AM05 run on O6SbY3 [R-3] finished: m_e* = 2.83 m₀
r2SCAN meta-GGA run on C2CsCu [P4/mmm] finished: m_e* = 0.45 m₀
SG4 run on Sr4PSbICl [P1] finished: hole conductivity effective mass (directional harmonic mean) = 0.508 m₀
mBEEF run on Ag3RhSr4 [R-3m], on the lattice of Ca4RhAg3 finished: average DOS within approximately ±0.2 eV of the Fermi level = 0.514 states/eV per atom
SOGGA run on KBaSb [F-43m] (remark: doubtful) finished: hole conductivity effective mass (directional harmonic mean) = 1.032 m₀
AM05 run on monoclinic indium niobate, -1% biaxial strain in the (001) plane finished: calculated lowest direct band-gap energy E_dir = 3.386 eV
r2SCAN meta-GGA run on Hg4Se4TeZn [Imm2], -2% biaxial strain in the (001) plane finished: d_max from Hg to its first coordination shell = 2.804 angstrom, out-of-plane strain ε_⊥ for the (001) orientation = 2.800 %
DFT (PBEsol) run on BaSrAgBi [F-43m] finished: B_0 = 33 GPa
CAM-B3LYP run on C20H14N4 [P-1], at 3 GPa finished: calculated E_g = 5.16 eV
HSE06 hybrid DFT run on Al3Cr [I4/mmm] finished: B_0 = 90 GPa
r2SCAN+rVV10 run on BGaNSb [P3m1], at 1.5 GPa finished: volume strain ε_V = -1.949 %
AM05 run on Fe4PtPd [F-43m], spins tetrahedral finished: magnetization M = 0.00 μ_B/atom